First-principles data

As1 La4 Te2 Ti1 (P2/m) by PBEsol → formation energy -0.87 eV/atom
Co2 Hf1 Si2 (I4/mmm) by PBEsol → formation energy -0.84 eV/atom
Pt3Mn4 (R3) by PBEsol (remark: not the ground state) → formation energy -0.03 eV/atom
La1 Mn1 P2 Ru1 (F222) by MACE-MPA-0 (machine-learned potential) → formation energy -1.01 eV/atom